Computed values

At the PBEsol level, the band of the Ge-Si stretch of SiH3 bonded to Ge (one mode per cell) at the reacting site after the step SiH4(g) → SiH3* + H* (at the two atoms of one dimer (bare Ge and bare Ge)) on Si(001)-2×1 with all other surface sites capped by H (2.4 nm² per periodic cell) (remark: not checked against measurements; the product may have lower forms; rough, from few k-points) shows an infrared intensity per cell, sum of the two in-plane polarizations of 0.0 km/mol.
According to r2SCAN ΔSCF on r2SCAN+rVV10 geometries, a C atom (in C6H15O3Si; bonded to 3 H and C; one of 3 alike) of reacted Si(OEt)4 (split into C6H15O3Si (on O and Zn) and C2H5O (on Zn)) on bare a-InGaZnO4 surface (at a coverage of 0.86/nm²) (remark: not checked against measurements; one small patch, and a learned potential made the glass; other products may be lower) has a core-level C 1s binding-energy shift (relative to C bonded to 3 H and C in gaseous Si(OEt)4) of 0.05 eV, an initial-state part of the C 1s shift (relative to C bonded to 3 H and C in gaseous Si(OEt)4) of 1.14 eV and a final-state (screening) part of the C 1s shift (relative to C bonded to 3 H and C in gaseous Si(OEt)4) of -1.09 eV.
At the r2SCAN with HSE06 band edges level, the Mg_i defect in cubic BAs in F-43m (remark: a lower state may be missing; a further charge may be stable) shows a maximum stable charge state of 2 e and a lowest stable charge state q of 0.00 e.
According to unimolecular rate theory on ωB97M(2)//PBE0-D3(BJ), gaseous SiI3OH (10 Pa mixed with 100 Pa of N2) (remark: the same calculation in ωB97M-V missed its lab check on main-group rates) has a log10 of the total rate of unimolecular breakdown in one step, in s⁻¹, at 100 °C of -18.8, a log10 of the total rate of unimolecular breakdown in one step, in s⁻¹, at 200 °C of -12.0, a log10 of the total rate of unimolecular breakdown in one step, in s⁻¹, at 300 °C of -7.6, a log10 of the total rate of unimolecular breakdown in one step, in s⁻¹, at 400 °C of -4.6 and a temperature for a total one-step unimolecular decomposition rate of 0.01 s⁻¹ of 515 °C.
According to a collision-limit estimate on ωB97M-V//PBE0-D3(BJ), the gas-phase reaction InF2(OH) → InF(OH) + F (remark: not checked against measurements) has a common logarithm of an upper bound on the high-pressure-limit rate constant in s⁻¹ at 200 °C of -31.2, a common logarithm of an upper bound on the high-pressure-limit rate constant in s⁻¹ at 300 °C of -22.8 and a common logarithm of an upper bound on the high-pressure-limit rate constant in s⁻¹ at 400 °C of -16.9.
According to LAK on r2SCAN geometries, an O atom (bonded to 1 In and 2 Zn at 1.88 to 2.14 Å) in amorphous In-Ga-Zn oxide (In:Ga:Zn = 3:1:2) (defect-free, quenched sample 2) (remark: such values missed their lab check; a learned potential made the glass; the sign means little, as η is near 1) has a ¹⁷O C_Q of -1.61 MHz.
According to r2SCAN+rVV10, Mo cluster with 6 atoms on Ag(111) (putative global minimum, unreacted with the surface) (remark: this method missed its lab check; rests on an intact structure that is metastable against reacting with the surface; the program warned about an electronic state) has an E_detach (one atom to an isolated adatom) of 2.34 eV.
According to DD-r2SCAN, the v_C–H_i pair in 4H-SiC (lowest-energy configuration for each charge state) (remark: not checked against measurements) has a relaxation volume at charge +3, Fermi level at the top of the valence band of 3.3 Å^3, a relaxation volume in charge state +3 with the Fermi level at the conduction band minimum of 4.7 Å^3, a sensitivity of the defect formation energy to biaxial tensile strain in the (001) plane, charge state +3, electron chemical potential at the VBM of -166 meV/%, a dE_f/dε for uniaxial stress ∥ [100] (ε > 0 in tension, q = +3, E_F = E_VBM, min. over orientations) of -78 meV/% and a maximum strain derivative of the defect formation energy over orientations, uniaxial tension along [100], charge state +3, Fermi level at the VBM of -61 meV/%.
According to r2SCAN on HSE06 geometries, the Cu_Ti defect in anatase TiO2 in I41/amd (charge -2, spin 1/2, about C2v symmetry, nucleus: Ti with 6 O at 1.86 to 2.01 Å, 3.71 Å from the atom with the most spin, mean of 2 alike) has an atomic spin population (Voronoi partitioning) of 0.015 electrons.
According to transition-state theory on r2SCAN+rVV10, the reaction Mo(NMe2)4 → Mo(NMe2)3* + NMe2* (Mo(NMe2)4 = tetrakis(dimethylamido)molybdenum) at a full inhibitor layer of acetic acid (bound by AcOH → C2H3O* + O* + ½ H2; 3.9 per nm²), less one molecule per cell, on clean molybdenum (110) surface (in-plane cell area 1.54 nm², pressure of the gas 10 Pa) (remark: not checked against measurements; each molecule is taken to wait as the bound ion; the adsorbed precursor is ionized, so this holds only at about one per cell; the product can fall back, so it assumes a further step that takes 1 s; with estimated vibrations) has a log10 of net reaction events per site per second at 150 °C, disregarding competing reactions of 3.4, a log10 of net reaction events per site per second at 250 °C, disregarding competing reactions of 2.0 and a log10 of net reaction events per site per second at 350 °C, disregarding competing reactions of -0.8.
At the PBE0-D3(BJ) level, gaseous ZnH(SMe) shows an electric dipole moment of 1.45 D, an E(HOMO) of -6.70 eV, a computed HOMO-LUMO separation of 5.73 eV, a ZPE correction to the electronic energy of 118.8 kJ/mol, an entropy at 298 K and standard pressure of 312 J/(mol K) and a harmonic vibrational frequency of the most intense IR band of 1978 cm⁻¹.
According to optB88-vdW//rev-vdW-DF2, RuHOF3 on Ru(0001) (remark: the same calculation in rev-vdW-DF2 missed its lab check) has a formation energy referenced to solid Ru and gas-phase HF, H2O and H2 of -0.42 eV.
At the ωB97X-D3(BJ) level, gaseous BH3(NMe3) (name: trihydrido(trimethylamine)boron) shows a B partial atomic charge (Hirshfeld) of -0.10 e, a q_Hirshfeld of each terminal H on the central B of -0.11 e and a Hirshfeld charge on the trimethylamine ligand of 0.41 e.
At the HSE06 (relaxed in HSE06) + transition-state theory with r2SCAN prefactors level, H interstitial in amorphous In-Ga-Zn-O (In:Ga:Zn = 5:1:3) (mean of the values at the individual sites) (remark: a learned potential made the glass; not checked against measurements; in r2SCAN it would probably ionise first at some sites; a larger cell would probably lower r2SCAN's barrier at some sites) shows a log10(k/s⁻¹) of the lowest-barrier metal-to-metal H hop at 100 °C, q = -1 of 2.7, a log10(k/s⁻¹) of the lowest-barrier metal-to-metal H hop at 250 °C, q = -1 of 5.7 and a log10(k/s⁻¹) of the lowest-barrier metal-to-metal H hop at 400 °C, q = -1 of 7.4.
At the r2SCAN molecular dynamics level, the C knock-on in C in Fd-3m (184-atom simulation box at 0 K, 4 bonded C neighbours, knock-on along [-1 -0.52 -0.09] at 43° to the direction towards one of them, C atom 2.4 Å forward along the recoil axis and 0.8 Å off it) (remark: not checked against measurements) shows a minimum recoil energy to leave any persistent lattice defect of 37.4 eV and a minimum recoil energy to create a vacancy–interstitial pair of either the recoiling atom or another atom of 41.0 eV.
According to harmonic transition-state theory on optB88-vdW//rev-vdW-DF2, splitting of CNC(CH3)(O)NC* into co-products CH3C(O)NC* and CN* on the (111) face of rhodium (remark: the same calculation in rev-vdW-DF2 missed its lab check on barriers) has a log10 of the forward rate coefficient in s⁻¹ at 200 °C of 12.9, a log10 of the forward rate coefficient in s⁻¹ at 300 °C of 13.0, a log10 of the forward rate coefficient in s⁻¹ at 400 °C of 13.0 and a log10 of the backward rate constant in site⁻¹ s⁻¹ at 300 °C and unit coverages of 4.3.
At the r2SCAN+rVV10 on rescaled rev-vdW-DF2 geometries level, phosphorus substituting for a single nickel atom 0.7 Å beneath the nickel-terminated (100) surface of delta-Ni2Si (c > a > b cell setting) (remark: the same calculation in rev-vdW-DF2 missed its lab check on pure metals) shows a seg. energy (ref. like site at depth 3.8 Å, negative favors this site) of -0.61 eV.
According to detailed balance with unit sticking on optB88-vdW//rev-vdW-DF2, cyclo-CH2CH2CH2CHCH/NiAl(110) (Al/Ni termination) (remark: the same calculation in rev-vdW-DF2 missed its lab check on binding energies) has a log10(k_d/s⁻¹) for desorption at 200 °C of 10.3, a log10(k_d/s⁻¹) for desorption at 300 °C of 11.2 and a log10(k_d/s⁻¹) for desorption at 400 °C of 11.9.
At the HSE06+rVV10 on r2SCAN+rVV10 geometries level, one K atom on free-standing pristine monolayer h-BN (where it lands, in a periodic sheet of 72 atoms) shows an E_HOMO vs. vacuum level on the side with the atom of -2.64 eV and a lowest unoccupied eigenvalue aligned to the electrostatic vacuum potential on the atom's side of -1.82 eV.
At the r2SCAN+rVV10//rev-vdW-DF2 level, Ir(acac)2 on Ir(111) (acac: acetylacetonate) (remark: the same calculation in rev-vdW-DF2 missed its lab check) shows a formation energy referenced to solid Ir and gas-phase CH4, H2O and H2 of 10.59 eV.
At the r2SCAN+rVV10 on r2SCAN geometries level, Tl_i in a-SiN:H ([H] = 20 at.%) (Fermi level at the middle of the band gap) (remark: not checked against measurements; the glass is a bond-switching model; the guest binds to a flaw of the glass in some cells) shows an equilibrium charge state of 1 e.
According to rev-vdW-DF2//r2SCAN+rVV10, the reaction Hf(OCH3)3* + F* + Si(CH3)3(OCH3)(g) → Hf(OCH3)4* + SiF(CH3)3(g) at a top Hf atom (originally bonded to 5 F and 1 O) on amorphous HfO2 with 6.7 F per nm² (1.19 nm² cell) (remark: not checked against measurements; one patch of a glass that a learned potential made; the surface is metastable, as it has a lower form) has a reaction energy of the ligand uptake step of -0.22 eV.
At the ωB97M-V//ωB97X-D3(BJ) level, the gas-phase dissociation Mg(allyl)2⁺ → Mg(allyl) + allyl⁺ (remark: not checked against measurements) shows a 0 K dissociation energy of 3.08 eV.
At the RPBE//r2SCAN+rVV10 level, the etch step (*O)HfF3 + HCl(g) → *OH + HfClF3(g) (HCl breaking the last Hf-O back bond; once the site has reacted with 2 HF; Hf in place of the reacting Si atom; the site also has a dative bond to *OH) on α-cristobalite SiO2 cut along the (101) plane and hydroxylated to 4.9 Q³ Si–OH groups per nm² (A_cell = 1.63 nm²) (remark: not checked against measurements; the reference surface relaxed to a lower form) shows an energy change on adsorption of the intact reactant (negative if bound) of 0.31 eV, an E_rxn (non-interacting products minus non-interacting reactants) of 0.05 eV and an overall reaction energy at the best site identified (reactants and products both separated) of -0.01 eV.
At the LDA level, TiO2:Al (rutile, 2 Al_Ti + 1 V_O in 16 f.u.) (lowest-energy configuration found, (101) film under +1% biaxial strain, space group P1, ideal rutile axes) (remark: not checked against measurements; the rutile cell can't hold a distortion that may lower it; for one orientation of the dopants) shows a lattice constant a of 4.560 Å, a b lattice parameter of 4.582 Å, a c-axis length of 2.905 Å, a volume per f.u. of 30.34 Å^3 and a max(abs(α − 90°), abs(β − 90°), abs(γ − 90°)) of 1.1 °.
At the DD-PBE0 on HSE06 geometries level, the Sb_Al defect in sapphire (Al2O3) (charge -1, spin 1/2, about C3 symmetry, nucleus: Al with 6 O at 1.88 to 2.00 Å, 3.17 Å from the atom with the most spin) shows a ²⁷Al C_Q of 2.63 MHz and an atomic spin population (Voronoi partitioning) of 0.025 electrons.
According to r2SCAN with semicore states, the 72 Ga atoms in non-crystalline Ga2O3 (undefected host, quenched structure no. 4) (remark: such values missed their lab check; a learned potential made the glass) has a mean absolute ⁷¹Ga quadrupolar coupling constant C_Q over all sites of 17.4 MHz, a ⁷¹Ga QCC C_Q (mean magnitude over the 34 atoms with oxygen coordination number 4) of 17.6 MHz, a ⁷¹Ga QCC C_Q (mean magnitude over the 33 atoms with oxygen coordination number 5) of 17.5 MHz and a ⁷¹Ga QCC C_Q (mean magnitude over the 5 atoms with oxygen coordination number 6) of 16.2 MHz.
At the PBEsol level, the band of the O-H stretch of OH bonded to two Zr (4 modes per cell) at the reacting site before the step O-H* + MoO2Cl2 → O-MoO2Cl* + HCl on hydroxylated monoclinic ZrO2(-111), with 4.5 bridging OH per nm² (1.3 nm² cell) (remark: not checked against measurements) shows an infrared intensity per cell for polarization perpendicular to the surface of 25 km/mol.
At the ωB97M-V//ωB97X-D3(BJ) level, gaseous In(EtCp)Me (name: (ethylcyclopentadienyl)(methyl)indium) shows an In-centred 5s character of the orbital holding the additional electron in the structurally rearranged anion of 35 %, a C-centred 2p character of the orbital holding the additional electron in the structurally rearranged anion of 30 %, an In-centred 5p character of the orbital holding the additional electron in the structurally rearranged anion of 24 %, a C-centred 2s character of the orbital holding the additional electron in the structurally rearranged anion of 4 %, an excess-electron orbital weight outside the occupied shells of the isolated atoms (rearranged anion) of 4 % and an rms radius of the added electron's orbital after rearrangement of the anion of 2.2 Å.
According to HSE06, the Cl_i defect in C40 MoSi2 (μ_i = μ_i(pure element) for every species) (remark: an unsure finite-size correction; a lower state may be missing; not checked against measurements) has a defect formation energy E^f for a mid-gap Fermi level of 8.91 eV, a thermodynamically stable charge state at E_F = E_VBM + E_g/2 of 1 e, an energy of formation for net charge +1 with the electron chemical potential at the VBM of 8.64 eV and an energy of formation for net charge -1 with the electron chemical potential at the VBM of 9.23 eV.
At the ωB97M(2)//PBE0-D3(BJ) level, the gas-phase reaction Ge(iPr)Cl3 → GeHCl3 + propene (remark: not checked against measurements) shows an enthalpy change of the reaction at 298 K of 137.8 kJ/mol.
According to harmonic transition-state theory on rev-vdW-DF2, the reaction Ru(EtCp)* → Ru(cyclo[C(CHCH3)CHCHCHCH])* + H* on Al-terminated RuAl(100) (remark: this method missed its lab check on barriers) has a log10 of the forward rate coefficient in s⁻¹ at 200 °C of 1.4, a log10 of the forward rate coefficient in s⁻¹ at 300 °C of 3.4, a log10 of the forward rate coefficient in s⁻¹ at 400 °C of 4.8 and a log10 of the backward rate constant in site⁻¹ s⁻¹ at 300 °C and unit coverages of 8.4.